Calculated properties

- single Co atom on suspended pristine graphene, 4% biaxial tension applied, at the relaxed adatom position: r²SCAN+rVV10 (remark: the spin state depends on the k-mesh) site-projected moment of Co (Hirshfeld scheme) 1.33 μB, total magnetic moment 1 μB
- AlN(0001) slab in which three of every four top aluminum atoms carry NH2 and the fourth carries NH3, reaction N-H* + Mo(NtBu)2(NMe2)2 → N-Mo(NtBu)2(NMe2)* + HNMe2 (Mo(NtBu)2(NMe2)2 = bis(tert-butylimido)bis(dimethylamido)molybdenum), 1.00 nm² of surface per supercell: r²SCAN+rVV10 (remark: not checked against measurements; the polar slab has an unscreened field) energy of the separated products relative to the separated reactants -0.57 eV
- gaseous In(iPr)2⁻, singlet, anion of: diisopropylindium: ωB97X-D3(BJ) r(In-C) (center to ligand) 2.309 angstrom, carbon–indium–carbon angle 93 °
- silanol-terminated SiO2(101) in the α-cristobalite structure, αOH = 4.9 OH/nm² (single silanols only), reaction O-TaCl4* + GeH4 → O-TaHCl3* + GeH3Cl (ligand swap with a co-reactant; following O-H* + TaCl5 → O-TaCl4* + HCl; the grafted Ta is bonded to one O and one OH of the surface), slab model with a 1.63 nm² lateral cell: transition-state theory on RPBE//r²SCAN+rVV10 (remark: not checked against measurements; the products lie above the transition state) log10 of the number of barrier crossings per second per free site from the gas at 1 Torr, 100 °C -13.1, log10 of the number of barrier crossings per second per free site from the gas at 1 Torr, 200 °C -9.7, log10 of the number of barrier crossings per second per free site from the gas at 1 Torr, 300 °C -7.4, log10 of the number of barrier crossings per second per free site from the gas at 1 Torr, 400 °C -5.8
- diamond cubic Si, (V_{Si}–Sn_{Si}) defect complex, charge -1, spin 1/2, about C2h symmetry, nucleus: Si with 4 Si at 2.36 to 2.39 Å, 3.93 Å from the atom with the most spin, mean of 4 alike: r²SCAN on HSE06 geometries (remark: sensitive to the k-mesh) ∫(ρ↑ − ρ↓) dV over the atom's Voronoi cell 0.013 electrons
- Al-Ta co-doped m-Hf0.5Zr0.5O2 (P21/c), 6.25 cat% Al and 6.25 cat% Ta, zero external stress, random alloy modelled by one Hf14Zr14Al2Ta2O64 SQS: r²SCAN+rVV10 (remark: not checked against measurements) energy referenced to the polar Pca21 structure -38.7 meV per formula unit
- BAs in F-43m, in tension along [100], other stresses relaxed: r²SCAN d_min(B–As) at peak stress (neighbor pairs of the unstrained lattice) 2.31 angstrom, max. B-As interatomic distance at max. stress (zero-strain neighbor list) 2.31 angstrom
- silicon (space group Fd-3m) with a substitutional gallium concentration of 1.5×10²¹ atoms/cm³ (3.12 at.%), ordered neutral dopants, r2SCAN lattice parameters of the pristine host, site symmetry -43m: r²SCAN (remark: not checked against measurements) interatomic distance from Ga averaged over its first nearest neighbors (1NN) 2.387 angstrom, displacement of the Ga atom from its ideal lattice site 0.00 angstrom, mean NN distance dNN of the replaced atom (undoped host) 2.357 angstrom
- adsorbed CH2NH2 on ε-TaN(10-11) (N termination): RPBE//rev-vdW-DF2 (remark: the same calculation in rev-vdW-DF2 missed its lab check) formation energy referenced to gas-phase CH4, NH3 and H2 0.32 eV
- gas-phase ion-pair formation e⁻ + SnMe2(OH)2 → SnMe2(OH)⁺ + OH⁻ + e⁻: B2GP-PLYP-D3(BJ)//ωB97X-D3(BJ) (remark: not checked against measurements) thermodynamic energy threshold E_thr at 0 K 8.89 eV
- low-density a-InGaZnO4 (ρ = 4.75 g/cm³), In atom (neighbours O at 2.05, 2.11, 2.12, 2.16 and 2.23 Å; nearest metal In at 3.28 Å; 4.94 Å from the defect) at an O vacancy (charge +1; the missing O was bonded to 1 In and 2 Zn; nearest metals In at 1.9 Å, Zn at 2.4 Å, Zn at 2.7 Å, Ga at 3.2 Å and Ga at 3.4 Å): r²SCAN (remark: a learned potential made the glass; this form is never the stable one in HSE06) Ns↑ − Ns↓ in the atom's PAW sphere 0.006 electrons, p-electron spin moment of the atom within its PAW sphere 0.000 electrons, spin-up minus spin-down d occupation in the atom's PAW sphere 0.000 electrons
- the gas-phase dissociation SiH3I⁻ → SiH2I⁻ + H: ωB97M-V//ωB97X-D3(BJ) (remark: not checked against measurements) reaction energy for dissociation at 0 K 1.90 eV
- β-Si3N4(0001) terminated with 6.0 NH2/nm² and 6.0 NH/nm², etch step (*N)2SiF2 + H2(g) → (*N)SiHF2 + *NH (H2 breaking the Si-N back bond; once the site has reacted with 1 HF; the site also has a dative bond to *NH2), periodic surface cell, 1.50 nm² in area: RPBE//r²SCAN+rVV10 (remark: r2SCAN+rVV10 missed its lab check on barriers; other bonds change too) activation energy of the reverse reaction 1.94 eV
- zinc-blende GaAs, H_{i} defect, charge 0, spin 1/2, about C3v symmetry, nucleus: Ga with 1 H at 1.68 Å and 3 As at 2.43 Å, 3.39 Å from the atom with the most spin: PBEsol on HSE06 geometries (remark: this charge is never the stable one; the isotropic part lacks core polarization) isotropic hf interaction constant a of ⁶⁹Ga 795 MHz, b(⁶⁹Ga) (axial hf term, A∥ = a + 2b) 45.6 MHz
- HgCa2 in Pnma, relaxed using the r2SCAN functional, b the shortest axis and c the longest: LAK + Boltzmann transport with a constant mean free path (remark: the same calculation in r2SCAN missed its lab check; so anisotropic that a polycrystal's value can lie far from the mean) ordinary Hall coefficient R0 at 295 K in a weak field parallel to a (negative for electron-like carriers) -7.07 ×10⁻¹⁰ m³/C, ordinary Hall coefficient for B ∥ b and ωcτ ≪ 1 at 295 K (RH < 0 for electrons) -8.57 ×10⁻¹⁰ m³/C, 295 K low-field ordinary Hall coefficient (B along c, electrons negative, holes positive) -6.54 ×10⁻¹⁰ m³/C, ordinary ⟨RH⟩ (295 K, B → 0, orientation average) -7.39 ×10⁻¹⁰ m³/C
- rutile TiO2 with 2 Al for Ti and 1 O vacancy in 8 formula units, lowest arrangement found, (101) film at +1% biaxial strain, space group P1, the ideal rutile cell's axes, single domain at 0 K and fixed strain: GGA-PBEsol (remark: the same calculation in r2SCAN+rVV10 missed its lab check; undoped rutile TiO2 comes out much too soft) smallest principal component of the static permittivity tensor 25.6, middle eigenvalue of the static dielectric tensor 30.8, maximum static dielectric eigenvalue ε_max 85.1
- 4H-SiC in P63mc, Fe_{i} defect, 4H polytype, charge +1, spin 3/2, about C3v symmetry, nucleus: Fe with 6 C at 2.08 to 2.37 Å and 6 Si at 2.15 to 2.48 Å, part of the defect and with the most spin: DD-PBE0 on HSE06 geometries ∫(ρ↑ − ρ↓) dV over the atom's Voronoi cell 2.505 electrons
- vacancy-compensated Ba-doped Pca2₁ ZrO2, Ba on 3.12% of cation sites and vacancies on 1.56% of O sites, Zr31BaO63 SQS supercell, one configuration, matched to the polar phase's (111) plane at +1% biaxial strain, own lowest-energy orientation: r²SCAN+rVV10 (remark: not checked against measurements) total energy difference with respect to the Pca2_1 ferroelectric film 0.0 meV per formula unit
- x = 1.75 composition of a-SiOₓ modeled by Si40O70, reaction Si-O + NH3 → Si-NH2 + H-O of one molecule with one Si-O bond, at one Si–O bond taken as typical, 1.63 Å long and at 147° to the leaving atom's other bond, attacked Si coordinated to 3 O and 1 Si, leaving O to 2 Si: r²SCAN on r²SCAN+rVV10 geometries (remark: barely checked against measurements; the glass is a bond-switching model; other bonds change too; probably about 0.2 eV too low, to judge by coupled cluster on molecules; includes the molecule's move from another atom, where it may react more easily; the attacked bond doesn't fully break) barrier to reaction from the molecule's energetically most favourable state beside the bond 2.02 eV
- the gas-phase dissociation ZnCl(OtBu) → Zn(OtBu) + Cl: B2GP-PLYP-D3(BJ)//ωB97X-D3(BJ) (remark: not checked against measurements) bond cleavage energy at 0 K 4.44 eV
- WSi2 in I4/mmm, free-standing 1.95 nm thick (001) film, 15-atomic-layer slab, Si-terminated on both sides, unrelaxed spacing of 1.29 Å to the subsurface W layer: RPBE on rescaled r²SCAN geometries (remark: not checked against measurements) energy per atom relative to the bulk crystal at 0 K 0.207 eV per atom, (E − E_bulk)/A at 0 K (A the nominal surface area) 2.36 J m-2
- reaction Cu(CH3)* → Cu* + CH3* on Al-terminated θ-CuAl2(001): harmonic transition-state theory on optB88-vdW//rev-vdW-DF2 (remark: the same calculation in rev-vdW-DF2 missed its lab check on barriers; the saddle has no imaginary mode on a rigid slab) decadic logarithm of the forward rate coefficient in s⁻¹ at 200 °C 8.9, decadic logarithm of the forward rate coefficient in s⁻¹ at 300 °C 9.3, decadic logarithm of the forward rate coefficient in s⁻¹ at 400 °C 9.6
- the gas-phase dissociation InMeF2⁻ → InMeF + F⁻: ωB97M-V//ωB97X-D3(BJ) (remark: not checked against measurements) reaction energy for dissociation at 0 K 2.84 eV
- reaction [In(H2O)6]³⁺ + Br⁻ ⇌ [InBr(H2O)5]²⁺ + H2O in aqueous solution: ωB97M-V/SMD//B3LYP-D4 with 12 explicit outer waters (remark: this method missed its lab check; the method's mean absolute error on like measurements is 1.8 log units) log K for binding at 25 °C 2.4, standard-state reaction Gibbs free energy (25 °C) -13.8 kJ mol⁻¹